Computed values

| Compound | Symmetry | Theory | Formation energy [eV atom⁻¹] |
|---|---|---|---|
| Zr₃InC | Pm-3m | r²SCAN | -0.6 |
| Ba₇Fe₇F₃₄ | C2/m | r²SCAN | -3.3 |